First-principles data

DFT-PBEsol predicts that a (0001)-oriented Mo2Cr surface (#164) (d_slab = 5.3 Å) has a specific surface energy of 3.19 J/m^2.